When Y$_{2}$PtSn$_{6}$ in Cmmm is calculated with r2SCAN, the theoretical density is 7.97 g/cm3, the formation energy with respect to competing phases is 22 meV per atom, the cohesive energy is 4.31 eV atom⁻¹ and the DOS(E$_{F}$) is 0.34 per eV per atom. When the (001) surface of Rb3VSe4 in Pnma (slab: large) is calculated with the study of adsorption in HSE06+D4 (starting from r2SCAN+rVV10's structures), the H adsorption energy (HSE06+D4) is 0.00 eV. When AuInO$_{2}$ in C2/m is calculated with r2SCAN, the theoretical density is 9.66 g/cm3 and the cohesive energy is 4.04 eV atom⁻¹. When Ta2SiB3 in Cmcm is calculated with r2SCAN, the shear modulus μ is 203 GPa and the modulus of elasticity in tension is 488 GPa. We ran r2SCAN+U on Sn$_{8}$W$_{8}$O$_{33}$ in P1 and found that its shear modulus μ is 38 GPa and its modulus of elasticity in tension is 99 GPa. We ran G0W0 with the Bethe-Salpeter equation (from r2SCAN) on LaW$_{2}$AsO$_{9}$ in C2/c and found that its computed optical band gap (G0W0-BSE) is 5.09 eV, its lowest G₀W₀-BSE excitation energy at Q = 0 is 5.12 eV and its computed excitonic binding energy entering the optical bandgap is 1.16 eV. We ran r2SCAN on GeB6 in R-3m and found that its E$_{form}$ is 0.09 eV atom⁻¹. When BaGd$_{7}$Sc$_{7}$HfO$_{16}$ in Cm is calculated with r2SCAN, the theoretical density is 5.77 g/cm3, the formation energy with respect to competing phases is 166 meV per atom and the cohesive energy is 6.45 eV atom⁻¹. We ran r2SCAN on Mn$_{3}$GaGe$_{4}$ in P$\bar{4}$n2 and found that its E$_{form}$ is 0.02 eV atom⁻¹. We ran LDA on Ni$_{16}$GaSi$_{31}$ in I$\bar{4}$3m and found that its cell volume per atom is 12.8 Å3/atom. When SnTe(201) surface in P2$_{1}$3 is calculated with r2SCAN+rVV10 (remark: perhaps lowered by a distortion), the surface energy σ is 0.37 J m-2. When In$_{2}$Ti$_{10}$N$_{9}$(0001) surface in R$\bar{3}$m is calculated with r2SCAN, the workfunction is 3.86 eV. When K2Zn2ZrOS4 in C2/m is calculated with r2SCAN, the magnetic moment is 0.00 Bohr magnetons per atom. We ran HSE06 on RbTlIn2Te4 in P4/mcc and found that its computed E$_{g}$ is 1.76 eV. When Ba$_{2}$Bi$_{2}$O$_{5}$ in Pnnm is calculated with r2SCAN+U, the theoretical density is 7.84 g/cm3 and the formation energy with respect to competing phases is 25 meV per atom. When MnPd$_{15}$Se$_{32}$ in P1 is calculated with r2SCAN+rVV10, the bulk modulus K is 43 GPa. We ran r2SCAN on AgScCl$_{4}$(310) surface in Cmmm and found that its surface energy σ is 0.11 J m-2. When Sc$_{2}$FeCo$_{5}$B$_{2}$ in P4/mbm is calculated with r2SCAN, the shear modulus μ is 125 GPa and the modulus of elasticity in tension is 307 GPa. We ran r2SCAN on Ni$_{2}$PdPt$_{6}$ in P$\bar{3}$1m and found that its theoretical density is 17.74 g/cm3, its formation energy with respect to competing phases is 10 meV per atom, its cohesive energy is 5.37 eV atom⁻¹ and its DOS(E$_{F}$) is 0.76 per eV per atom. We ran r2SCAN+rVV10 on MgNiAl6V6O24(AsO4)2 in R3 and found that its cell volume per atom is 11.7 Å3/atom. When galenobismutite (PbBi$_{2}$S$_{4}$) is calculated with r2SCAN+rVV10, the magnetic moment is 0.00 Bohr magnetons per atom. We ran r2SCAN+rVV10 on Cs2MgSnSe4 in I-42m and found that its area-averaged γ of the equilibrium crystal shape (ECS) is 0.33 J m-2, its Wulff area ratio A$_{hkl}$/A$_{total}$ for the dominant form is 52 %, its particle flatness (Wulff model) is 1, its Wulff shape elongation is 1.87, its particle sphericity from the Wulff construction is 0.87 and its energy of formation for a particle 5 nanometres in size is -1.099 eV atom⁻¹. We ran PBEsol on Hf$_{16}$Ni$_{31}$CdAl$_{16}$ in I$\bar{4}$3m and found that its cell volume per atom is 13.8 Å3/atom. When the (111) surface of antifluorite Rb2Se in Fm-3m is calculated with r2SCAN+rVV10, the surface energy σ is 0.21 J m-2.